Task: estimate the r²SCAN result for MnFe3Si8 (P4/mmm).
Answer: shear modulus μ 124 GPa and elastic modulus (E) 307 GPa

Task: estimate the r2SCAN+rVV10 result for MgHg12 (Im-3).
Answer: shear modulus μ 2 GPa and elastic modulus (E) 6 GPa

Task: estimate the r²SCAN result for TbCo2Ni3 (Cmmm).
Answer: shear modulus μ 65 GPa and elastic modulus (E) 171 GPa

Task: estimate the r²SCAN result for AuZnGa (F-43m).
Answer: shear modulus μ 12 GPa and elastic modulus (E) 34 GPa

Task: estimate the r²SCAN result for orthorhombic PdS2 (Pbca).
Answer: shear modulus μ 24 GPa and elastic modulus (E) 59 GPa

Q: What does r²SCAN give for MnNi3Ge2 (P21/m)?
A: The shear modulus μ is 38 GPa and the elastic modulus (E) is 104 GPa.

Q: What does r2SCAN+rVV10 give for HgCdO2 (C2/m)?
A: The shear modulus μ is 23 GPa and the elastic modulus (E) is 62 GPa.

Q: What does r²SCAN give for Zr2ReFe3 (R-3m)?
A: The shear modulus μ is 64 GPa and the elastic modulus (E) is 170 GPa.